ωB97X-D3(BJ) predicts that gaseous Sn(SH)⁻ (triplet, anion of: (sulfanyl)tin) has a d(Sn–S) of 2.549 Å.